Simulation summary

TiSiC2 [P3m1], +1% biaxial strain parallel to (0001) | MACE-MPA-0+D3(BJ) (machine-learned potential) | mean atomic volume 12 Å³ per atom